Calculations on grain-boundary Mo in fcc Cu (Σ27 symmetric tilt, (115) plane, [1-10] axis) (most stable site, one solute atom per 1.00 nm²) with DFT (r2SCAN) yield a closest Mo-Cu separation at the solute atom of 2.55 Å, a Mo solute charge from Bader analysis of 0.59 e, a Hirshfeld magnetic moment of the molybdenum solute of 0.97 μ_B and a V_Voronoi of the Mo solute of 13.1 Å3.